| Crystal | Space group | Case | Method | Result | observed |
|---|---|---|---|---|---|
| CoAsS | Pca21 | - | DFT-r2SCAN | energy above the ground-state hull 6 meV per atom; cohesive energy E$_{c}$ 3.99 eV per atom; D$_{calc}$ 6.41 g/cm^3 | density 6.275 g/cm³ (cobaltite, X-ray) |
| LaPSe4 | P21/m | Se 3d core level, reference: 2H-NbSe2, in space group 194 | DFT-r2SCAN | core-electron binding energy (CEBE) measured from the VB top 53.41 eV; core-level shift 0.31 eV; initial-state contribution to the binding energy shift -0.48 eV; final-state part of the XPS binding energy shift 0.79 eV | - |